At the scalar-relativistic PBE0 level, an isolated pair of neutral N and Mn atoms (lowest electronic state found, relative to the separate atoms) (remark: not checked against measurements) shows an energy relative to the separated atoms at R = 0.125 Å of 8680.1 eV, an energy relative to the separated atoms at R = 0.15 Å of 6326.4 eV, an energy relative to the separated atoms at R = 0.2 Å of 3626.7 eV, an energy relative to the separated atoms at R = 0.25 Å of 2237.9 eV, an energy relative to the separated atoms at R = 0.3 Å of 1471.3 eV and an energy relative to the separated atoms at R = 0.35 Å of 1020.1 eV.

At the optB88-vdW//rev-vdW-DF2 level, the reaction H2* → 2 H* on Mo(110) precovered with 2.7 N(CH3)2 per nm² (1.12 nm² cell) (remark: the same calculation in rev-vdW-DF2 missed its lab check on clean surfaces' barriers; the top lies below the separated reactants or products) shows a reverse activation barrier from the separately adsorbed products of 1.09 eV, an apparent activation barrier, referenced to the gas-phase reactant of -0.36 eV and a transition-state energy relative to that on the clean surface, both referenced to the gas phase of -0.09 eV.

According to CCSD(T)//ωB97X-D3(BJ), the homogeneous gas-phase protolytic reaction between NbCl5 and N2H4 producing Nb(NH2NH)Cl4 and HCl (remark: the same calculation in ωB97M-V missed its lab check on activation energies; its basis overbinds saddles with such heavy atoms, so the barrier is probably too low) has a relative enthalpy ΔH of the singlet TS in step 2 of 2 at 298 K (separated reactants as zero) of -25.2 kJ mol⁻¹.

According to LAK on r²SCAN geometries, a Zn atom (bonded to 3 O; 3.98 Å from the defect) at an O vacancy (charge +2; the missing O was bonded to 1 In, 1 Ga and 1 Zn; nearest metals In at 2.3 Å, Zn at 2.4 Å, Ga at 2.7 Å, Zn at 2.9 Å and Zn at 3.5 Å) in a-InGaZnO4 at a low density of 4.75 g/cm³ (remark: such values missed their lab check; a learned potential made the glass; includes a lasting rearrangement of the glass) has a ⁶⁷Zn quadrupole coupling C_Q (eQV_zz/h) of 57.2 MHz.